{"formula": "SrGe2Cl6", "sg": "C2/m", "xc": "DD-RSH-CAM", "calculated E_g (direct) [eV]": 4.997}
{"formula": "Hf1 O4 Sn1", "sg": "I41/amd", "xc": "DD-PBE0", "calculated E_g (direct) [eV]": 4.869}